amorphous In-Ga-Zn oxide (In:Ga:Zn = 2:3:1), Ga atom (neighbours O at 1.87, 1.87 and 1.99 Å; nearest metal Ga at 2.82 Å; 1.98 Å from the defect) with the most spin in its sphere at an O vacancy holding one H (charge 0; as H on metal; the missing O was bonded to 2 In and 2 Ga; nearest metals Ga at 2.0 Å, Ga at 2.0 Å, In at 2.5 Å, In at 2.5 Å and In at 3.5 Å) by HSE06 on r²SCAN geometries (remark: not checked against measurements; a learned potential made the glass; this method's Ga and In couplings were 30 to 70% too small in two measured radicals; the isotropic part lacks core polarization; this form is never the stable one in HSE06) => isotropic ⁶⁹Ga hyperfine interaction A_iso 3191 MHz, smallest-magnitude ⁶⁹Ga A-tensor principal value 3112 MHz, principal ⁶⁹Ga hyperfine coupling constant of intermediate magnitude 3114 MHz, ⁶⁹Ga hyperfine tensor eigenvalue of greatest magnitude 3348 MHz